Simulation summary

With DFT (PBEsol), we obtain for interstitial C in RhSi (P213) (remark: not checked against measurements) a ΔEf relative to the most stable C site (Si-rich limit set by E_f = 0 for a native defect) of 0.37 eV. With DFT (PBEsol), we obtain for a C interstitial defect neighboring a Hf-site vacancy (C_i–V_Hf) in HfSi2 (No. 63) (remark: not checked against measurements) a ΔEf relative to the most stable C site (Hf-rich limit set by E_f = 0 for a native defect) of 2.75 eV, a ΔEf relative to the most stable C site (Si-rich limit set by E_f = 0 for a native defect) of 0.00 eV and a ΔEf relative to the most stable C site (midpoint chemical potentials) of 0.91 eV.